Computed values

When Ba-substituted polar orthorhombic HfO2 with Ba on 6.25% of cation sites and 3.12% of the O sites vacant to compensate it (biaxially strained (0%) (111) film, one Hf30Ba2O62 special quasi-random supercell, monodomain state, direction 1 the long axis and direction 3 the polar axis, with P measured from fluorite) is calculated with r2SCAN+rVV10 (remark: not checked against measurements), the elastic constant C11 is 363 GPa, the elastic constant C22 is 338 GPa, the elastic constant C33 is 350 GPa, the elastic constant C23 is 111 GPa, the elastic constant C13 is 106 GPa and the elastic constant C12 is 131 GPa.